Simulation summary

crystal & symmetry & case & method & result \\
\hline
BaTeO3 & P21/m & - & r2SCAN with independent particles and HSE06's gap, at long wavelengths & long-wavelength birefringence in the independent-particle approximation 0.146; long-wavelength refractive index (IPA) 1.94 \\
monoclinic In$_{2}$S$_{2}$Br & C2/m & - & r2SCAN & electron DOS mass 0.37 m₀; lightest principal electron mass 0.34 m₀; electron effective mass in the heaviest direction 0.46 m₀; splitting between the lowest and next conduction bands at the conduction band minimum 0.85 eV; hole DOS mass 3.05 m₀; lowest hole effective mass in any crystal direction 1.07 m₀ \\
tetragonal Na$_{2}$MgHgP & P4/nmm & - & r2SCAN+rVV10 & minimum plasma energy over polarizations 0.68 eV; total solar absorptance of a smooth, flat surface 54 %; plasmonic figure of merit −ε′/ε″ at 633 nm 0.00; R at 633 nm 30 % \\
trigonal CuZn$_{4}$PS$_{3}$ & P3m1 & - & r2SCAN, without spin-orbit coupling, averaged at 300 K & mean hole effective mass m$_{h}$* 0.27 m₀ \\
cubic Sc$_{4}$Zr$_{4}$Pt$_{7}$Cu & P$\bar{4}$3m & - & r2SCAN & total solar absorptance of a smooth, flat surface 38 %; plasmonic figure of merit −ε′/ε″ at 633 nm 0.78; R at 633 nm 62 %; luminous transmittance in daylight (10 nm film) 49 %; reflectance difference between polarizations at 633 nm 0 points; intermediate-to-maximum principal plasma frequency ratio 1 \\
monoclinic TaNbTe$_{2}$I$_{2}$ & Cm & - & r2SCAN+rVV10 & formation enthalpy -0.5 eV atom⁻¹ \\
orthorhombic Li$_{2}$TiO$_{3}$ & Imm2 & - & HSE06, of the electrons alone, at long wavelengths & birefringence δ 0.319; refractive index (RI) 2.056 \\
trigonal Li$_{2}$SnS$_{2}$ & P$\bar{3}$m1 & - & r2SCAN & magnetic moment per atom 0.0 μ_B/atom \\
tetragonal LiInGeTe$_{4}$ & I$\bar{4}$ & - & r2SCAN+rVV10 & volume 34 Å³/atom \\
cubic Mg$_{2}$GeO$_{4}$ & Fd$\bar{3}$m & temperature: 300, bands: hse06, carriers: electrons, doping: 19 & strained cells' levels (r2SCAN, without spin-orbit coupling) & electron deformation potential 6.0 eV \\
monoclinic HgTe$_{2}$O$_{5}$ & P2$_{1}$ & - & r2SCAN+rVV10 & ρ$_{calc}$ 7.09 g/cc \\
Ca4ZrPt2Ag2 & Pnma & - & a learned potential, on a structure that the potential relaxed and DFT didn't & volume of the MLFF-optimized structure without DFT optimization 24.33 Å³/atom; formation energy from a machine-learning potential on its own relaxed structure without DFT relaxation -0.452 eV atom⁻¹; MLIP energy above competing phases (MLIP-relaxed structure, no DFT relaxation) 135 meV atom⁻¹ \\
trigonal NaLi$_{2}$H$_{3}$ & P$\bar{3}$m1 & carriers: holes & PBEsol, with HSE06's band energies & full-matrix-element hole mobility along the axis where it is largest 17 cm²/(V s); hole mobility perpendicular to the c axis in a tetragonal, trigonal or hexagonal crystal 17 cm²/(V s); c-axis hole mobility (tetragonal, trigonal or hexagonal crystal) 17 cm²/(V s); p-type weighted mobility μ$_{p}$(m$_{d}$*/m$_{0}$)^(3/2) 460 cm²/(V s); momentum relaxation time τ$_{m}$ for holes 9 fs; relative contribution of acoustic modes to the resistivity of holes, to the nearest 5% 20 % \\
rhombohedral Nb$_{2}$PTe$_{2}$ & R$\bar{3}$m & - & r2SCAN+rVV10 & largest principal plasma frequency 4.20 eV; plasma frequency anisotropy (ω$_{p}$,max − ω$_{p}$,min) 3.56 eV \\
orthorhombic SrAgCd & Imm2 & - & PBEsol & electron-phonon resistivity at 300 K 20 μΩ·cm \\
cubic LiYAl$_{2}$ & F$\bar{4}$3m & - & r2SCAN & ρ$_{calc}$ 3.32 g/cc; atomisation energy per atom 3.43 eV atom⁻¹; N(E$_{F}$) 0.328 per eV per atom \\